Task: estimate the r²SCAN result for Sr2ReN3 [C2/c].
Answer: net magnetization 0.00 μ_B/atom

Q: What does r2SCANh give for ZnMnGeO4 [Pnma]?
A: The net magnetization is 0.00 μ_B/atom.